DFT results

Formula; Space group; Case; Functional; Result
Fe2NiIr; I4/mmm; iridium-193 Mössbauer spectra; r²SCAN; "quadrupolar splitting for Ir -0.09 mm/s; principal component of the electric field gradient at the iridium site -0.57 ×10²¹ V/m²; EFG asymmetry (Ir) 0.00"
YPdAu; I4mm; 197Au Mössbauer spectrum; r²SCAN; "quadrupolar splitting for Au -1.58 mm/s; principal component of the electric field gradient at the gold site -14.9 ×10²¹ V/m²; EFG asymmetry (Au) 0.00"
Y2Pd4AuGe3; P-4m2; gold-197 Mössbauer spectra; r²SCAN; "quadrupolar splitting for Au -0.94 mm/s; principal component of the electric field gradient at the gold site -8.90 ×10²¹ V/m²; EFG asymmetry (Au) 0.00"
Sr2Ir2Ga3; C2/m; iridium-193 Mössbauer spectra; r²SCAN; "quadrupolar splitting for Ir -4.57 mm/s; principal component of the electric field gradient at the iridium site -27.5 ×10²¹ V/m²; EFG asymmetry (Ir) 0.69"
Ca2SnIrO6; P2_1/c; iridium-193 Mössbauer spectra; r²SCAN; "quadrupolar splitting for Ir -4.73 mm/s; principal component of the electric field gradient at the iridium site -28.9 ×10²¹ V/m²; EFG asymmetry (Ir) 0.61"
Ir2CuB2; I4/mmm; iridium-193 Mössbauer spectra; r²SCAN; "quadrupolar splitting for Ir -0.05 mm/s; principal component of the electric field gradient at the iridium site -0.32 ×10²¹ V/m²; EFG asymmetry (Ir) 0.00"
Y5Rh2Au; I4/mcm; 197Au Mössbauer spectrum; r²SCAN; "quadrupolar splitting for Au -0.04 mm/s; principal component of the electric field gradient at the gold site -0.40 ×10²¹ V/m²; EFG asymmetry (Au) 0.00"
Y5Ir2Au; I4/mcm; iridium-193 Mössbauer spectra; r²SCAN; "quadrupolar splitting for Ir -2.82 mm/s; principal component of the electric field gradient at the iridium site -17.9 ×10²¹ V/m²; EFG asymmetry (Ir) 0.33"
PtAu2Sn4; C2/m; gold-197 Mössbauer spectra; r²SCAN; "quadrupolar splitting for Au -1.07 mm/s; principal component of the electric field gradient at the gold site -10.1 ×10²¹ V/m²; EFG asymmetry (Au) 0.18"
Ti2Ni5Ir; Pbam; 193Ir Mössbauer spectrum; r²SCAN; "quadrupolar splitting for Ir -2.45 mm/s; principal component of the electric field gradient at the iridium site -15.6 ×10²¹ V/m²; EFG asymmetry (Ir) 0.31"
Ti3AuO; Cmcm; gold-197 Mössbauer spectra; r²SCAN; "quadrupolar splitting for Au 3.32 mm/s; principal component of the electric field gradient at the gold site 31.0 ×10²¹ V/m²; EFG asymmetry (Au) 0.24"
La5AuAl19; I4mm; 197Au Mössbauer spectrum; r²SCAN; quadrupolar splitting for Au 0.15 mm/s